Calculated properties

* Mn5Si3-type Zr5Si3: HSE12s DOS within ~0.4 eV of EF 0.397 states/eV per atom